Simulation summary

* dissociative electron capture by MoO to give Mo + O⁻ in the gas phase: PBE0-D3(BJ)//ωB97X-D3(BJ) (remark: not checked against measurements) thermochemical threshold at 0 K 3.68 eV
* free pair of neutral nitrogen and bromine atoms, lowest electronic state found, relative to the separate atoms: scalar-relativistic LDA (remark: not checked against measurements) interatomic potential energy U(r) at r = 0.4 Å 985.4 eV, interatomic potential energy U(r) at r = 0.45 Å 708.3 eV, interatomic potential energy U(r) at r = 0.5 Å 521.1 eV, interatomic potential energy U(r) at r = 0.6 Å 301.4 eV, interatomic potential energy U(r) at r = 0.7 Å 183.3 eV, interatomic potential energy U(r) at r = 0.8 Å 110.5 eV
* gas-phase reaction Nb(O)Et3 → Nb(O)HEt2 + C2H4: ωB97M(2)//PBE0-D3(BJ) (remark: not checked against measurements) heat of reaction at 298 K (ΔH, negative if exothermic) 108.6 kJ mol⁻¹
* alpha-silicon nitride, Ag_{i}, in the growth that favours it most, with chemical potentials relative to the elements of 0 eV for Ag: r2SCAN with HSE06 band edges (remark: a lower state may be missing; not checked against measurements) defect formation energy of the +1 charge state for E_F at the valence band edge -0.48 eV, defect formation energy of the 0 charge state for E_F at the valence band edge 4.41 eV, defect formation energy of the -1 charge state for E_F at the valence band edge 9.42 eV, defect formation energy of the -2 charge state for E_F at the valence band edge 15.41 eV, midgap formation energy 2.58 eV
* gas-phase dissociative electron attachment e⁻ + Si(O)MeF → SiOF⁻ + CH3: r2SCAN-D4//ωB97X-D3(BJ) (remark: not checked against measurements) thermochemical threshold at 0 K 0.80 eV
* aqueous cleavage of the Si-O bond of SiF2-O in the ring SiF2O(SiH2O)4 (a cluster model of SiO2) by OH⁻, 3 further explicit waters, etchant at 1 mol/L, associative path: PBE0-D3(BJ)/SMD//B3LYP-D4 (remark: this method missed its lab check; no saddle was found, so a constrained structure stands in for it) activation free energy ΔG‡ from the isolated reactants to TS1 at 25 °C (H transfer with formation of the Si-O bond) 40.5 kJ mol⁻¹
* gas-phase reaction SiCl3(CH2CH2CH3) + SiH(NH2)3 → SiHCl2(CH2CH2CH3) + SiCl(NH2)3, second reactant: a molecular model of a hydride on nitride; surface modeled: silicon nitride: ωB97X-D3(BJ) r_Si–H (new bond in product 1) 1.48 angstrom, first-product Mayer bond order for the newly created Si–H bond 0.95, Hirshfeld stockholder charge on the first product's silicon atom 0.36 e, r_Si–Cl (new bond in product 2) 2.07 angstrom, Mayer bond index for the Si-Cl bond formed in the second product 1.10, charge on the silicon centre in the second product by Hirshfeld partitioning 0.44 e
* gallium arsenide, N_{As}, charge 0, Td symmetry, local vibrational mode: the only one, 3-fold degenerate: r2SCAN change in harmonic vibrational frequency on ¹⁵N labelling of the ¹⁴N atom of the defect -14.3 cm^-1
* CuInP2S6 (monolayer, structure type CuInP2S6), at -4% biaxial strain, relaxed from a polar start, dipole pointing up: r2SCAN+rVV10 (remark: not checked against measurements) shortest indium–sulfur distance for 6-coordinate indium 2.54 angstrom, maximum In-S distance for In with 6 neighbors 2.68 angstrom, Cu-S distance (Cu with 3 neighbors) 2.17 Å
* bare W(110), C atom (bonded to 3 H and C) of intact adsorbed EtOH, coverage 0.88 per nm²: r2SCAN ΔSCF on r2SCAN+rVV10 geometries (remark: not checked against measurements) core-level C 1s binding-energy shift (relative to C bonded to 3 H and C in gaseous EtOH, after adding the adsorbate-free surface's work function) -0.57 eV, initial-state part of the C 1s shift (relative to C bonded to 3 H and C in gaseous EtOH, after adding the adsorbate-free surface's work function) 1.57 eV, final-state (screening) part of the C 1s shift (relative to C bonded to 3 H and C in gaseous EtOH, after adding the adsorbate-free surface's work function) -2.14 eV
* Ca single atom on defective free-standing 1H-TaS2 monolayer with one missing Ta atom: RPBE on rev-vdW-DF2 geometries (remark: the same calculation in r2SCAN+rVV10 missed its lab check) E_b at the lowest-energy site, relative to the free atom (positive = bound) 5.25 eV, ΔE_TS for atom permeation, referenced to the gas-phase atom -4.37 eV, energy of the lowest-energy site referenced to the adatom on the pristine sheet -1.08 eV, energy difference between the penetration transition state and an adatom on the pristine sheet, positive if the transition state is higher -0.19 eV
* Te-site C in free-standing 2H-MoTe2 single layer: r2SCAN+rVV10 (remark: not checked against measurements) formation energy when neutral (from graphite and solid Te) 2.49 eV